Computed values

Calculations on W2MoSeS3Te2 (space group Cm, #8) with HSE06+D3 yield a formation energy referenced to the Cm phases of W2MoS4Te2 and W2MoSe4Te2 of -7.074 meV/atom.
With DFT-LDA, we obtain for W2MoSe3STe2 (space group Cm) (remark: doubtful: it includes the strain energy of another functional's geometry) a formation energy referenced to the Cm phases of W2MoS4Te2 and W2MoSe4Te2 of 0.819 meV/atom.